Calculated properties

bcc Mo(100) with 8.2 H atoms per nm², deposited at random and annealed, mean of 2 samples, 159 Å² surface cell
functional: r2SCAN + Boltzmann transport
remark: this method missed its lab check; the bare face reconstructs in this cell
drift-momentum loss fraction 1 − p on electron scattering (specular = 0): 0.879
slope of film resistivity versus inverse thickness per surface, thick-film limit: 11.24 μΩ cm nm

dissociative ionization of gaseous PdOCl into PdCl + O⁺ + 2 e⁻ by electron impact
functional: B2GP-PLYP-D3(BJ)//ωB97X-D3(BJ)
remark: not checked against measurements
thermochemical onset at 0 K: 16.02 eV

5-atom Rh cluster adsorbed on Si(111) whose top Si atoms each carry one CH3, lowest-energy geometry found, no chemical reaction with the support
functional: r2SCAN+rVV10
remark: this method missed its lab check; may include a change of the surface itself; an atom lies within the surface; includes the cost of raising sunken adatoms to the surface
binding energy per atom relative to isolated adatoms (positive = bound): -1.59 eV

adlayer of Me-amd on Sc/Si-terminated ScSi(010) (axes c < a < b), 1.6 nm² cell, Me-amd: N,N'-dimethylacetamidinate
functional: RPBE//rev-vdW-DF2
remark: not checked against measurements
Ē_f per adsorbate (θ = 0.6 nm⁻², zero of energy: CH4(g), NH3(g), H2(g)): 3.74 eV
Ē_f per adsorbate (θ = 1.3 nm⁻², zero of energy: CH4(g), NH3(g), H2(g)): 3.78 eV
Ē_f per adsorbate (θ = 1.9 nm⁻², zero of energy: CH4(g), NH3(g), H2(g)): 3.83 eV
Ē_f per adsorbate (θ = 2.5 nm⁻², zero of energy: CH4(g), NH3(g), H2(g)): 3.90 eV
Ē_f per adsorbate (θ = 3.1 nm⁻², zero of energy: CH4(g), NH3(g), H2(g)): 4.06 eV
Ē_f per adsorbate (θ = 3.8 nm⁻², zero of energy: CH4(g), NH3(g), H2(g)): 4.63 eV

InGaZnO4 (P2/m, No. 10), H interstitial adjacent to an O interstitial (H_i–O_i), Ga and Zn ordered in rows, charge 0, spin 1/2, about C1 symmetry, nucleus: In with 6 O at 2.16 to 2.24 Å, 5.07 Å from the atom with the most spin
functional: PBEsol on HSE06 geometries
remark: this charge is never the stable one
CQ(¹¹⁵In): 192 MHz
net unpaired spin inside the atomic Voronoi polyhedron: 0.000 electrons

beta-Si3N4, vanadium at the Si position
functional: r2SCAN
shortest V–N bond length, q = 0: 1.85 Å
V dopant offset from the lattice site at q = 0: 0.09 Å
shortest V–N bond length, q = -1: 1.88 Å
V dopant offset from the lattice site at q = -1: 0.15 Å
shortest V–N bond length, q = -2: 1.98 Å
V dopant offset from the lattice site at q = -2: 0.18 Å

gas-phase dissociation SiCl(OMe) → SiCl + OCH3
functional: r2SCAN-D4//ωB97X-D3(BJ)
remark: not checked against measurements
energy required to break the bond at T = 0 K: 4.55 eV

the aqueous cleavage of the Si-O bond of Si(OH)2F-OSiH3 (a cluster model of SiO2) by HF with H3PO4, 3 further explicit waters, etchant at 1 mol/L, its parts already together, associative path
functional: r2SCAN-D4/SMD//B3LYP-D4
remark: this method missed its lab check; in ωB97M-V/SMD it lies below a neighboring minimum, so is no barrier from that side
ΔG(TS3, Si–O cleavage) vs. separated reactants at 25 °C: 24.3 kJ mol⁻¹

a-InGaZnO (In:Ga:Zn = 4:1:1), In atom (bonded to 5 O; to 6 O without the defect; 2.77 Å from the defect) at an O vacancy (charge +2; the missing O was bonded to 3 In and 1 Ga; nearest metals Ga at 1.6 Å, In at 2.1 Å, In at 2.5 Å, In at 2.8 Å and In at 3.3 Å)
functional: r2SCAN
remark: such values missed their lab check, which had only other elements; a learned potential made the glass
¹¹⁵In nuclear quadrupole coupling constant (C_Q): -123 MHz
ηQ: 0.59

gaseous AlMe3(CO), name: carbonyltrimethylaluminium
functional: ωB97M-V//ωB97X-D3(BJ)
cation relaxation energy (E_relaxed − E_neutral geometry): -0.88 eV

bare buckled-dimer Ge(100), p(2×2) cell, following HBr adsorption to 4.7 × 10¹⁴ molecules cm⁻², removal of one surface atom as GeHBr(g), surface area of 1.28 nm² per cell
functional: rev-vdW-DF2//r2SCAN+rVV10
remark: not checked against measurements; a rebuilt layer, which a real surface needn't reach; an upper bound
E_rem, lowest value among the sites found, any ligands sourced from the surface: 2.52 eV

zinc-blende SiC (3C, F-43m) with 6.25% B substitution on the Si sublattice (3.0×10²¹ dopants/cm³), periodically doped with neutral impurities, r2SCAN cell parameters from before doping, excluding SOC
functional: LAK on r2SCAN geometries
remark: not checked against measurements
folding-corrected band slope dE/dk at the Fermi surface relative to the undoped band's: 1.02
spectral weight of the unfolded band at the Fermi surface: 90 %
proportion of the band's wavefunction weight on B sites at E = EF: 3.3 %
host band weight on the substitution site before doping (at the Fermi surface): 1.8 %

amorphous In-Ga-Zn oxide (In:Ga:Zn = 10:1:1), In atom (bonded to 5 O; 3.53 Å from the defect) at an O vacancy (charge 0; the missing O was bonded to 3 In; nearest metals In at 1.5 Å, In at 1.9 Å, In at 2.6 Å, In at 3.0 Å and In at 3.5 Å)
functional: LAK on r2SCAN geometries
remark: such values missed their lab check, which had only other elements; a learned potential made the glass
¹¹⁵In nuclear quadrupole coupling constant (C_Q): -267 MHz

TaPd2 (Immm)
functional: r2SCAN + SOC
remark: not checked against measurements
resistivity–mean free path product for transport along a, constant-λ approximation: 7.29 ×10⁻¹⁶ Ω m²
ρλ along the b axis at constant λ: 8.13 ×10⁻¹⁶ Ω m²
ρ₀λ product along c (constant mean free path approximation): 20.5 ×10⁻¹⁶ Ω m²
orientation-averaged ρ₀λ figure of merit in the constant-mean-free-path approximation: 9.72 ×10⁻¹⁶ Ω m²

the reaction Rh(Cp)* → Rh* + (Cp)* on Rh(111) precovered with 7.9 CO per nm², 1.01 nm² cell
functional: rev-vdW-DF2
remark: this method puts whole depositions too far uphill
reaction energy with each species adsorbed separately: 0.66 eV

hydroxylated m-ZrO2(-111) with 4.5 bridging OH/nm², reaction O-H* + HfCl4 → O-HfCl3* + HCl, A = 1.33 nm² per cell
functional: rev-vdW-DF2//r2SCAN+rVV10
remark: not checked against measurements
ΔEr for forming the adsorbed products from the non-interacting reactants: -2.05 eV
reaction energy from the separated reactants to the separated products: -1.54 eV
E_des of the gaseous product: 0.51 eV

hydroxylated (101) face of α-cristobalite (SiO2) bearing 4.9 Q³ silanols per nm², etch step (*O)3Si(CF3) + HCl(g) → (*O)3SiCl + CHF3(g) (HCl replacing CF3), simulation cell of 1.63 nm²
functional: r2SCAN+rVV10
Si-Cl distance at the transition state (a bond that the reaction forms): 2.86 Å
C-H distance at the transition state (a bond that the reaction forms): 1.33 Å
scissile Cl–H bond length in the transition structure: 1.75 Å
scissile Si–C bond length in the transition structure: 2.46 Å
transition-state imaginary frequency ν‡ (lower limit): 800 1/cm

Sc3TlB (Pm-3m), r2SCAN structure
functional: PBEsol + Boltzmann transport with a constant relaxation time
remark: the same calculation in r2SCAN missed its lab check on Hall coefficients for a constant mean free path
low-field ordinary Hall constant at 295 K (positive if hole-like): 8.54 ×10⁻¹⁰ m³/C

the reaction CH3CH2CH2* → CH3CH2CH* + H* on Ru(0001)
functional: optB88-vdW//rev-vdW-DF2
remark: not checked against measurements
reaction energy with each species adsorbed separately: -0.45 eV

brookite TiO2 with 4 Ga for Ti and 2 O vacancies in 8 formula units, lowest-energy config. found, stress σ = 0
functional: LDA
remark: the same calculation in r2SCAN+rVV10 missed its lab check; the rutile cell is probably only metastable; these methods wrongly put other TiO2 phases below rutile; the brookite cell's phonons weren't tested
energy difference ΔE relative to the rutile structure: -118.1 meV per formula unit

polar Pca2_1 Hf0.5Zr0.5O2(001) slab between the Ti faces of two TiN(111) electrodes shorted together, 8 cation planes thick, ordered alloy, at -2% biaxial strain, rock-salt TiN strained to fit the film, abrupt single-domain model, polarization counted from cubic fluorite
functional: TASK on r2SCAN+rVV10 geometries
remark: the same calculation in HSE06 missed its lab check
electron Schottky barrier height with polarization pointing away from the interface: 1.24 eV
conduction-band offset from the electrode Fermi level (P toward the interface): 0.70 eV
depth of the valence-band maximum below the electrode Fermi level (P away from the interface): 4.09 eV
p-type Schottky barrier with polarisation pointing towards the interface: 4.64 eV

hydrogen loss from adsorbed CH2NCH (CH2NCH* → CH2NC* + H*) on the Ni/Si-terminated NiSi(010) slab with bulk axes b < a < c
functional: harmonic transition-state theory on RPBE//rev-vdW-DF2
log10(k1/s⁻¹), forward step, T = 200 °C: 1.4
log10(k1/s⁻¹), forward step, T = 300 °C: 3.5
log10(k1/s⁻¹), forward step, T = 400 °C: 5.0
base-10 logarithm of the per-site reverse rate constant in s⁻¹ at 300 °C and unit coverages: 5.5

the gas-phase dissociation InBrI⁺ → InI⁺ + Br
functional: ωB97M-V//ωB97X-D3(BJ)
remark: not checked against measurements
0 K dissociation energy: 2.66 eV

amorphous gallium zinc oxide with an atomic Ga:Zn ratio of 2:1, H atom (neighbours Zn at 1.75 Å (which has 3 O), Ga at 1.88 Å (4 O); nearest O at 2.55 and 2.59 Å; H at 1.77 Å) with the most spin in its sphere at an O vacancy holding two H (charge +1; as two H on metals; the missing O was bonded to 2 Ga and 1 Zn; nearest metals Zn at 1.8 Å, Ga at 1.9 Å, Ga at 2.2 Å, Ga at 3.0 Å and Ga at 3.3 Å)
functional: HSE06 on r2SCAN geometries
remark: a learned potential made the glass; the structure isn't a minimum in HSE06; this form is never the stable one in HSE06
¹H isotropic hyperfine coupling constant: 744 MHz
¹H A-tensor principal value (smallest by absolute value): 739 MHz
¹H HFCC (intermediate-magnitude principal component): 743 MHz
¹H hyperfine interaction along the principal axis of strongest coupling: 750 MHz